Computed values

Calculations on monoclinic Nb4V2In3C3 [C2/c] with r2SCAN yield a Nb 4d PDOS at EF (states/eV/Nb atom) of 0.69, a V 3d PDOS at EF (states/eV/V atom) of 1.26, an In 5s PDOS at EF (states/eV/In atom) of 0.007, an In 5p PDOS at EF (states/eV/In atom) of 0.16 and a C 2p PDOS at EF (states/eV/C atom) of 0.063.